Computed values

1. K6CuSi2O8 [P-1]: a test of r2SCAN+rVV10's magnetic order (no splitting calculated) (remark: not an altermagnet) mean altermagnetic spin-splitting energy calculated with the HSE06 hybrid functional 0.000 eV
2. Co2FeO4 [Imma]: a test of r2SCAN's magnetic order (no splitting calculated) (remark: not an altermagnet) mean altermagnetic spin-splitting energy calculated with the HSE06 hybrid functional 0.000 eV
3. NiThO3 [Pnma]: a study of an altermagnet's splitting in HSE06 (with r2SCAN+U's k-mesh correction) (remark: from a coarse k-mesh) mean altermagnetic spin-splitting energy calculated with the HSE06 hybrid functional 0.021 eV
4. Y2Cu2O5 [Pna2_1]: a study of an altermagnet's splitting in HSE06 (with r2SCAN+U's k-mesh correction) (remark: from a coarse k-mesh) mean altermagnetic spin-splitting energy calculated with the HSE06 hybrid functional 0.005 eV